First-principles data

1. RuAl [Pm-3m, #221], tensile loading in the [111] direction, uniaxial stress state: r2SCAN (remark: run without spin, though a magnetic state lies lower at the highest stress; past the first instability in r2SCAN) bond distance r_Ru–Al (bond with the largest elongation, ε_tensile = 15%) 2.969 angstrom, bond distance r_Ru–Al (bond with the largest elongation, ε_tensile = 17.5%) 3.033 angstrom, bond distance r_Ru–Al (bond with the largest elongation, ε_tensile = 20%) 3.098 angstrom, bond distance r_Ru–Al (bond with the largest elongation, ε_tensile = 22.5%) 3.162 angstrom, bond distance r_Ru–Al (bond with the largest elongation, ε_tensile = 25%) 3.227 angstrom, bond distance r_Ru–Al (bond with the largest elongation, ε_tensile = 27.5%) 3.292 angstrom